Rb2BaPt2C8N8 in P4/mmm by DFT-r2SCAN -> nearest neighbours (C–N) 1.16 Å, nearest neighbours (Pt–C) 1.98 Å, nearest neighbours (Ba–N) 2.91 Å, nearest neighbours (Rb–N) 3.33 Å
AuYSrTe3 in P21/m by r²SCAN+rVV10 -> nearest neighbours (Au–Te) 2.78 Å, nearest neighbours (Y–Te) 3.02 Å, nearest neighbours (Sr–Te) 3.32 Å
GaTb3O6 in Cmc21 by DFT-r2SCAN -> nearest neighbours (Ga–O) 1.84 Å, nearest neighbours (Tb–O) 2.21 Å
nickel disulphide (NiS2) in Pnnm by DFT-r2SCAN -> nearest neighbours (S–S) 2.07 Å, nearest neighbours (Ni–S) 2.38 Å
AlCu4Lu in Cmmm by DFT-r2SCAN -> nearest neighbours (Cu–Al) 2.48 Å, nearest neighbours (Lu–Cu) 2.85 Å
In2Ba4O in P21/m by DFT-r2SCAN -> nearest neighbours (Ba–O) 2.47 Å, nearest neighbours (In–In) 2.94 Å
Sn2GaMgSr in I-4m2 by DFT-r2SCAN -> nearest neighbours (Ga–Sn) 2.88 Å, nearest neighbours (Mg–Sn) 2.88 Å, nearest neighbours (Sr–Sn) 3.55 Å
PaNa3O4 in Fmmm by DFT-r2SCAN -> nearest neighbours (Pa–O) 2.04 Å, nearest neighbours (Na–O) 2.38 Å
MnP4O12 in P21/c by r²SCAN+U -> nearest neighbours (P–O) 1.45 Å, nearest neighbours (Mn–O) 1.86 Å
cubic Laves phase Co2Yb by DFT-r2SCAN -> nearest neighbours (Co–Co) 2.51 Å, nearest neighbours (Yb–Co) 2.95 Å
Pt2Rh7 in P-31m by DFT-r2SCAN -> nearest neighbours (Rh–Rh) 2.65 Å, nearest neighbours (Pt–Pt) 2.71 Å, nearest neighbours (Rh–Pt) 2.71 Å
PdCo2Zr in P4/mmm by DFT-r2SCAN -> nearest neighbours (Co–Co) 2.70 Å, nearest neighbours (Zr–Pd) 2.70 Å
Ti3Pd5 in P4/mmm by DFT-r2SCAN -> nearest neighbours (Ti–Pd) 2.61 Å, nearest neighbours (Pd–Pd) 2.73 Å
Ba2Ag3Ga4Al in P-4m2 by DFT-r2SCAN -> nearest neighbours (Ag–Ga) 2.69 Å, nearest neighbours (Ga–Al) 2.69 Å, nearest neighbours (Ba–Ag) 3.48 Å
AgCoLa in Pmma by DFT-r2SCAN -> nearest neighbours (Co–Co) 2.29 Å, nearest neighbours (Co–Ag) 2.67 Å, nearest neighbours (La–Co) 2.96 Å
Mo2SbSe2 in P21/m by DFT-r2SCAN -> nearest neighbours (Mo–Se) 2.45 Å, nearest neighbours (Mo–Sb) 2.91 Å
InTl2Na3O6 in C2/m by DFT-r2SCAN -> nearest neighbours (In–O) 2.21 Å, nearest neighbours (Tl–O) 2.30 Å, nearest neighbours (Na–O) 2.42 Å
VAuZn in Cmcm by DFT-r2SCAN -> nearest neighbours (Au–Zn) 2.68 Å, nearest neighbours (V–V) 2.69 Å
Sc5As2Se in Pnma by DFT-r2SCAN -> nearest neighbours (Sc–Se) 2.61 Å, nearest neighbours (Sc–As) 2.79 Å
CaMnP2O8 in P-3 by r²SCAN+U -> nearest neighbours (P–O) 1.51 Å, nearest neighbours (Mn–O) 1.88 Å, nearest neighbours (Ca–O) 2.72 Å
W8SrO24 in I-42m by r²SCAN+U -> nearest neighbours (W–O) 1.79 Å, nearest neighbours (Sr–O) 2.66 Å
Ca2PuO5 in C2/c by r²SCAN+U -> nearest neighbours (Pu–O) 1.98 Å, nearest neighbours (Ca–O) 2.27 Å
Pd9CrMg2 in P4/mmm by DFT-r2SCAN -> nearest neighbours (Cr–Pd) 2.75 Å, nearest neighbours (Pd–Pd) 2.75 Å, nearest neighbours (Mg–Pd) 2.77 Å
Au2Pd5Ta in I4/mmm by DFT-r2SCAN -> nearest neighbours (Pd–Pd) 2.73 Å, nearest neighbours (Ta–Pd) 2.73 Å, nearest neighbours (Au–Au) 2.83 Å